Benchmark for 3R-Ta2CS2 (R-3m)

### Lattice constant a
| source | value | notes |
|---|---|---|
| PBE+D3(BJ) | 3.258 Å | calculated |
| r2SCAN+D3(BJ) | 3.273 Å | calculated |
| measured | 3.276 Å | tetradymite type, high-temperature phase |

### Lattice constant c
| source | value | notes |
|---|---|---|
| r2SCAN+D3(BJ) | 25.56 Å | calculated |
| PBE+D3(BJ) | 25.12 Å | calculated |
| measured | 25.62 Å | tetradymite type, high-temperature phase |